Simulation summary

CsTaTe3 (#194) by PBEsol -> heat of formation -0.58 eV/atom
ordered HfS1.75Se0.25 (#156) by r2SCAN+D3(BJ) -> heat of formation -1.85 eV/atom
GeNiTi (#62) by vdW-DF-cx -> heat of formation -0.70 eV/atom
NiSi4Zr (#166) by PBE -> heat of formation -0.39 eV/atom
KBiHf2O6 (Pmm2) by RPBE (remark: doubtful: it includes the strain energy of another functional's geometry) -> heat of formation -2.45 eV/atom
WMo3Te8 (P-6m2) by LDA -> heat of formation -0.16 eV/atom
AsB3PSb (#156) by LDA -> heat of formation 0.08 eV/atom
Fe2AlB2 (Cmmm) by MACE-MPA-0 (machine-learned potential) -> heat of formation -0.43 eV/atom
Ge2IPZr2 (#99) by PET-MAD-S 1.6 (machine-learned potential) -> heat of formation -0.76 eV/atom
ordered Hf0.75Ti0.25O2 (#10) by revPBE (remark: doubtful: it includes the strain energy of another functional's geometry) -> heat of formation -3.26 eV/atom
MgS3Ti (#1) by LDA (remark: doubtful: it includes the strain energy of another functional's geometry) -> heat of formation -1.38 eV/atom
ThSn2O6 (P-31m) by PBEsol -> heat of formation -2.40 eV/atom